First-principles data

Formula & Space group & System & Functional & Remark & Result \\
\hline
Rb$_2$Bi$_2$(SeO$_3$)$_3$F$_2$ & Cm & F$_\text{O}$ center, site at 0.94 0 0.42, multiplicity 2, Wyckoff letter a & r2SCAN with HSE06 band edges & further charges may be stable & zero phonon line (hole capture at charge 0) 2.29 eV; relaxation energy (hole capture at charge 0) 1.38 eV; mean phonon energy (hole capture at charge 0) 40 meV; lower bound on the Huang Rhys factor (hole capture at charge 0) 34.8; classical barrier to nonradiative capture (hole capture at charge 0) 0.15 eV; emission peak if radiative (hole capture at charge 0) 0.91 eV \\
Ag$_2$F$_5$ (silver fluoride) & P$\bar{1}$ & - & DFT (r2SCAN) & - & energy above hull 0.0 meV/atom; cohesive energy 2.70 eV/atom; density 5.29 g/cm³ \\
Pb$_2$ZrTiO$_6$ (lead zirconium titanium oxide) & P4mm & Co$_\text{Zr}$ center & hybrid DFT (HSE06) & - & transition level above valence band (-1/-2) 1.25 eV; transition level below conduction band (-1/-2) 2.22 eV \\
(21$\bar{3}$0)-oriented stillwellite-type SrBPO$_5$ surface & - & outermost layer O (out of SrPO), subsurface O, SrP (out of Sr$_2$BP$_2$O$_2$), O (out of 3 O), O (out of BO$_2$), O (out of SrPO), O, SrBP (out of Sr$_2$BP$_2$O$_2$), BO$_2$ (out of BO$_3$), O, 3 O, O, BO (out of BO$_2$) and SrPO, from the bulk band edges & hybrid DFT (HSE06) & - & electron affinity 0.71 eV \\